TASK run on an O vacancy with added NH near the interface of amorphous La2O3 on amorphous SiO2, 1.8 Å into the amorphous La2O3 from interface 1 (remark: one site in one model; shallow levels aren't counted; the passivant doesn't stay bonded at the defect; includes a wider rearrangement of the stack; a more oxidized form may be more stable; its depth differs with its charge) finished: most stable defect charge state with the Fermi energy at the amorphous La2O3 valence-band edge = 6 e, stable charge state at the CBM of amorphous La2O3 = -2 e
HSE06 run on bixbyite Y2O3, Hf_Y-Ca_Y, charge -1, spin 1/2, on the Y site with 6 O at a mean 2.28 Å and the Y site with 6 O at a mean 2.28 Å, about C1 symmetry, nucleus: Y with 6 O at 2.24 to 2.38 Å, 3.8 Å from the atom with the most spin (remark: hardly checked against measurements for such a metal; the orbital term is left out, and may be large; the isotropic part lacks core polarization) finished: isotropic HFCC of ⁸⁹Y = -29.0 MHz, ⁸⁹Y dipolar hyperfine coupling constant T (A∥ = A_iso + 2T) = -3.11 MHz
G0W0@ωB97X-D3(BJ)//ωB97X-D3(BJ) run on gaseous Zn(acac)2, name: bis(acetylacetonato)zinc (remark: not checked against measurements) finished: negative of the energy of occupied level 8 relative to vacuum, counted from the highest, degenerate levels grouped = 13.4 eV, negative of the energy of occupied level 9 relative to vacuum, counted from the highest, degenerate levels grouped = 13.5 eV, negative of the energy of occupied level 10 relative to vacuum, counted from the highest, degenerate levels grouped = 14.1 eV, negative of the energy of occupied level 11 relative to vacuum, counted from the highest, degenerate levels grouped = 14.3 eV, negative of the energy of occupied level 12 relative to vacuum, counted from the highest, degenerate levels grouped = 14.5 eV, negative of the energy of occupied level 13 relative to vacuum, counted from the highest, degenerate levels grouped = 14.9 eV
PBEsol run on Be-Si co-doped wurtzite GaN with 8.33% Be and 8.33% Si on the cation sites, 0 GPa, one Ga40Be4Si4N48 quasirandom supercell, spatially uniform +P to −P switching through P6_3/mmc (remark: not checked against measurements) finished: polarization switching barrier = 433.5 meV per formula unit, ΔE between final and initial polarization states, E_final − E_initial, with dopants kept on their original sites = -1.7 meV per formula unit, ½ΔP on switching, c-axis component = 137.5 μC cm⁻²
HSE06 (partly with r²SCAN force constants) + T-matrix run on 4H-SiC, P_i, 4H phase, in the +1 charge state (remark: not checked against measurements; the defect's scattering is probably a little low; a charged defect's resonance can depend on the cell's size; from a small supercell, whose images affect the defect strongly) finished: first (lowest) phonon-scattering resonance frequency, from phase shifts, whether sharp or broad = 5.2 THz
r2SCAN run on one additional Ar atom incorporated in an amorphous Ta36Si14N50 matrix, in one cell, at the highest saddle of the easiest endless path, with nearby atoms N 2.45, N 2.46, Ta 2.52, N 2.54, N 2.56, Ta 2.58, Ta 2.64, Ta 3.09 Å away, without zero-point energy (remark: not checked against measurements; the glass itself settled at a site, which makes this unsure; the chain of hops may not join up in DFT; for H in metallic glasses such barriers are mostly above the measured ones; a learned potential made the glass) finished: diffusion activation energy ED = 5.38 eV
HSE06 on r²SCAN geometries run on amorphous In-Ga oxide (In:Ga = 2:1), O atom (bonded to 3 In and 1 Ga; 3.89 Å from the defect) at interstitial H (charge +1; as a hydroxyl; nearest metals Ga at 2.2 Å, Ga at 2.5 Å, In at 2.7 Å, In at 2.8 Å and Ga at 2.8 Å) (remark: such values missed their lab check; a learned potential made the glass) finished: C_Q (e²qQ/h) of ¹⁷O = -3.63 MHz
ωB97M-V/SMD//B3LYP-D4 with no outer waters run on aqueous conversion of [Fe(C2H3O2)(OH)(H2O)4] (octahedral, quintet, ligand bound by 1 carboxyl O) to [Fe(C2H3O2)(OH)(H2O)2] (trigonal bipyramidal, quintet, ligand bound by 2 carboxyl O), balanced by liquid water; ligand, in any protonation state: acetate (remark: not checked against measurements) finished: Gibbs energy change under standard-state conditions at 25 °C = -7.0 kJ mol⁻¹
LC-ωPBE-D3(BJ)/SMD//B3LYP-D4 run on the aqueous cleavage of the W-O bond of WO2(OH)-OWO2OH (a cluster model of WO3) by oxalic acid, 3 further explicit waters, etchant at 1 mol/L, a path on which the metal first binds the new group (remark: this method missed its lab check; includes the metal's uptake of water; the metal may hold too few waters; forms with a further bridge, which can be much lower, were left out) finished: free energy of the pre-reaction complex with respect to the isolated reactants at 25 °C = -31.2 kJ mol⁻¹, free energy of the W–O bond-forming transition state TS1 relative to the isolated reactants at 25 °C = -19.2 kJ mol⁻¹, G(first intermediate) − G(separated reactants) at 25 °C (intermediate with the bond intact and a new non-water group on the metal) = -39.6 kJ mol⁻¹, free energy of intermediate 2, with the bond unbroken and a new non-aqua ligand on the metal centre, relative to the isolated reactants at 25 °C = -66.3 kJ mol⁻¹, G(TS3, W-O breaking) − ΣG(isolated reactants) at 25 °C = -26.5 kJ mol⁻¹, free energy of the product complex with respect to the isolated reactants at 25 °C = -45.0 kJ mol⁻¹
ωB97M-V//ωB97X-D3(BJ) run on the gas-phase protolysis SnCl2 + CH3SH → Sn(CH3S)Cl + HCl finished: κ_Eck at 100 °C for the highest-lying TS = 1, κ_Eck at 200 °C for the highest-lying TS = 1, κ_Eck at 300 °C for the highest-lying TS = 1, κ_Eck at 400 °C for the highest-lying TS = 1
rev-vdW-DF2//r²SCAN+rVV10 run on α-cristobalite SiO2(101) with 4.9 NH2 per nm², etch step (*O)3Si(NH2) + HF(g) → (*O)3SiF + NH3(g) (HF replacing NH2), 1.63 nm² cell (remark: not checked against measurements; the surface is metastable, as it has a lower form) finished: E_ads of the reactant (negative if bound) = -0.66 eV, energy of the separated products relative to the separated reactants = -0.59 eV, net energy change from separated reactants to separated products at the best site located = -0.75 eV, ΔE (separated reactants → adsorbed products) = -0.93 eV, desorption energy of the gas-phase product = 0.35 eV
LAK on r²SCAN geometries run on amorphous InGaZnO4 with a low mass density of 5.53 g cm⁻³, Zn atom (bonded to 5 O; 2.88 Å from the defect) at two interstitial H from a split H2 (charge 0; as one H on metal and a hydroxyl; the metals nearest to either H are Zn at 1.6 Å, Ga at 2.4 Å, Zn at 2.5 Å, Ga at 2.6 Å and Zn at 2.7 Å) (remark: such values missed their lab check; a learned potential made the glass; the sign means little, as η is near 1) finished: zinc-67 quadrupolar coupling C_Q = -17.4 MHz
rev-vdW-DF2 run on dissociation of adsorbed Si2H6 into 2 SiH3* on Ni/Si-terminated NiSi(111) precovered with 2.6 PF3 nm⁻², cell cross-section 1.16 nm^2 (remark: this method missed its lab check on clean surfaces' barriers; the surface itself rearranges; the layer rearranges into a higher form than its reference, and a lower one may exist) finished: activation energy (Ea) relative to the adsorbed reactant state = 0.65 eV, reverse barrier height, Eb,rev, from products at infinite separation on the surface = 2.18 eV
r2SCAN run on BeTe (space group F-43m), cleavage fracture on (100) planes, split across an interplanar gap of 1.42 Å, exposing beryllium on one face and tellurium on the opposite face (remark: not checked against measurements) finished: maximum traction under rigid separation = 23.2 GPa, displacement jump at peak traction = 0.95 angstrom
r²SCAN ΔSCF on HSE06 geometries run on pseudomorphic Si0.5Ge0.5/Si(001), Ge atom (bonded to 1 Si at 2.41 Å and 2 Ge at 2.46 to 2.53 Å; 2.0 Å from the defect's centre; 4.8 Å into the Si0.5Ge0.5 from the interface) at a Ge vacancy (charge -1; spin moment 1 μB; 3.5 Å into the Si0.5Ge0.5 from the interface) in a stack (remark: atoms' shifts narrowly missed their lab check; one small model of the interface; the mean of any spin-split line) finished: Ge 2p chemical shift relative to the same atom in the absence of the defect = -0.77 eV
HSE06 on r²SCAN+rVV10 geometries run on parallel-stacked bilayer WGe2N4 (AbBcBbA BcCaCcB), stacking listed bottom to top, anions in uppercase (remark: not checked against measurements) finished: computed VBM–CBM gap = 1.6 eV
DD-PBE0 on HSE06 geometries run on wurtzite AlN, Ru_Al, charge 0, spin 1/2, about C1 symmetry, nucleus: Ru with 4 N at 2.01 to 2.10 Å, part of the defect and with the most spin finished: spin-up minus spin-down electron count in the atom's Voronoi cell = 0.695 electrons
PBE0-D3(BJ) on r²SCAN+rVV10 geometries run on amorphous TiSi2O6 network, reaction Si-O + H2O → Si-OH + H-O of one molecule with one Si-O bond, 3 typical bonds, averaged (remark: barely checked against measurements; a learned potential made the glass; probably about 0.2 eV too low, to judge by coupled cluster on molecules; the search is unsure in glasses with a metal; at some sites the attacked bond doesn't fully break; at some sites a higher saddle may lie on the way; at some sites it includes the molecule's move from another atom, where it may react more easily) finished: activation energy relative to the molecule's lowest-energy state next to the bond = 1.78 eV
ωB97M-V//ωB97X-D3(BJ) run on gas-phase dissociative ionization e⁻ + CoEt(CO)4 → CoEt(CO)3 + CO⁺ + 2 e⁻ (remark: not checked against measurements) finished: thermochemical reaction threshold ΔE(0 K) = 15.07 eV
r²SCAN+rVV10//rev-vdW-DF2 run on the reaction Ru(acac)2(CO)2* → Ru(acac)(CO)2* + acac* on Ru(10-15) precovered with 5.9 Si per nm², 1.69 nm² cell, acac: acetylacetonate (remark: the same calculation in rev-vdW-DF2 missed its lab check on clean surfaces' barriers; the clean surface was searched harder than the layer; DFT didn't follow the whole path; the clean surface's value is doubtful; it binds differently on the clean surface) finished: transition-state destabilization relative to the clean surface, both energies referenced to the gas (positive = less stable) = 2.60 eV
r2SCAN run on diamond cubic Si (space group Fd-3m), Tc_Si, spin state with total moment 1 μB for defect charge 0 and 0 μB for defect charge -1 (remark: such energies were too low in their lab check) finished: vertical emission energy for radiative electron capture at charge state 0 = 0.52 eV, vertical photoionisation energy for electron release from charge state -1 = 0.63 eV, vertical optical emission energy, defect to valence band, charge -1 before capture = 0.14 eV, vertical optical ionization energy, hole to the valence band, initial charge state 0 = 0.25 eV
r2SCAN run on HfZrO4 (space group Pc), V_Hf-Si_Hf, polar orthorhombic phase, Hf and Zr in alternate (001) planes, charge -4, C1 symmetry, atom: the defect's Si, with 4 O and 1 Zr as neighbours finished: largest wavenumber from the one-atom partial Hessian (rest of the lattice frozen) = 760 cm^-1, Einstein wavenumber along the intermediate principal axis (all other atoms fixed) = 604 cm^-1, single-atom vibrational frequency in the softest direction with all other atoms frozen = 495 cm^-1
HSE06 on r²SCAN geometries run on amorphous Ga2O3, Ga atom (bonded to 4 O; 2.84 Å from the defect) at interstitial H (charge -1; as a hydroxyl; nearest metals Ga at 2.4 Å, Ga at 2.6 Å, Ga at 2.8 Å, Ga at 2.8 Å and Ga at 2.9 Å) (remark: such values missed their lab check; a learned potential made the glass; metals trap two of the electrons; the sign means little, as η is near 1) finished: ⁷¹Ga C_Q = 19.1 MHz
G0W0@ωB97X-D3(BJ)//ωB97X-D3(BJ) run on gaseous BaI2, name: barium diiodide (remark: not checked against measurements) finished: negative of the energy of occupied level 2 relative to vacuum, counted from the highest, degenerate levels grouped = 9.3 eV, negative of the energy of occupied level 3 relative to vacuum, counted from the highest, degenerate levels grouped = 9.8 eV, negative of the energy of occupied level 4 relative to vacuum, counted from the highest, degenerate levels grouped = 19.4 eV